Calculated properties

We ran rev-vdW-DF2 on r2SCAN+rVV10 geometries on the reaction Y-O + NH3 → Y-NH2 + H-O of one molecule with one Y-O bond in amorphous Y2O3 (at one 2.33 Å bond picked for a low product, with the attacked Y bonded to 7 O, and the leaving O to 4 Y at angles of 103°, 132° and 139° to the bond) (remark: barely checked against measurements; a learned potential made the glass; other bonds change too; probably about 0.2 eV too low, to judge by coupled cluster on molecules; the search is unsure in glasses with a metal) and found that its activation barrier (from the molecule's lowest state beside the bond) is 0.29 eV.

We ran RPBE//r2SCAN+rVV10 on the reaction O-H* + SiH(NMe2)3 → O-SiH(NMe2)2* + HNMe2 (first ligand exchange) on hydroxylated monoclinic HfO2(001), with 7.6 bridging OH per nm² (simulation box cross-sectional area: 1.06 nm2) (remark: r2SCAN+rVV10 missed its lab check on barriers) and found that its activation barrier (from the adsorbed state) is 0.64 eV, its transition-state energy (relative to the separated reactants) is 1.28 eV and its reverse barrier (from the adsorbed products) is -0.02 eV.

We ran r2SCAN+rVV10 on the reaction N-H* + Hf(NEtMe)4 → N-Hf(NEtMe)3* + HNEtMe (first ligand exchange) on TiN(111) terminated by a full NH layer at the next N lattice sites (slab model with a 0.93 nm² lateral cell) (remark: this method missed its lab check on barriers; crowded by its periodic images) and found that its activation barrier (from the adsorbed state) is 1.13 eV, its transition-state energy (relative to the separated reactants) is -0.08 eV and its reverse barrier (from the adsorbed products) is 0.13 eV.

We ran r2SCAN+rVV10 on the etch step F(g) → F (on the site's own Si), with the surface's Si-Si parted (the first reaction of F• near the Si-Si dimer bond of (*Si)2(*SiF)SiF; biaxially strained by -2%) on F/Si(100)-(2×1) with F-Si-Si-F dimers (simulation box with 1.14 nm² in-plane area) (remark: this method missed its lab check on barriers; a barrierless path may exist; another bond may react more easily; semilocal DFT tends to lower or remove radicals' barriers; the etchant has already bound at the start; the saddle may be that of another motion) and found that its activation barrier (from the start of the path) is 0.29 eV and its transition-state energy (relative to the separated reactants) is -3.05 eV.